Simulation summary

r2SCAN with semicore states run on amorphous InGaZnO4 of low density (5.53 g/cm³), In atom (bonded to 5 O at 2.07 to 2.23 Å), defect-free, quenched sample 4 (remark: such values missed their lab check, which had only other elements; a learned potential made the glass) finished: quadrupole coupling C_Q of ¹¹⁵In = 140 MHz
r2SCAN meta-GGA run on amorphous multicomponent oxide with In, Ga and Zn cations in a mole ratio of 3:1:2, In atom (bonded to 5 O; to 6 O without the defect; 2.60 Å from the defect) at an O vacancy (charge 0; the missing O was bonded to 2 In, 1 Ga and 1 Zn; nearest metals Ga at 1.5 Å, In at 1.9 Å, Zn at 2.0 Å, In at 2.6 Å and Ga at 3.0 Å) (remark: such values missed their lab check, which had only other elements; a learned potential made the glass) finished: quadrupole coupling C_Q of ¹¹⁵In = -206 MHz, field-gradient asymmetry η = 0.46
HSE06 on r2SCAN geometries run on am-In2O3, In atom (bonded to 5 O at 2.05 to 2.18 Å), defect-free, melt-quenched sample 3 (remark: such values missed their lab check, which had only other elements; a learned potential made the glass; the sign means little, as η is near 1) finished: quadrupole coupling C_Q of ¹¹⁵In = 127 MHz
r2SCAN meta-GGA run on In-Ga-O in the amorphous phase (In:Ga at. ratio 3:1), In atom (bonded to 7 O at 2.13 to 2.62 Å), defect-free, melt-quenched sample 3 (remark: such values missed their lab check, which had only other elements; a learned potential made the glass) finished: quadrupole coupling C_Q of ¹¹⁵In = -132 MHz, field-gradient asymmetry η = 0.22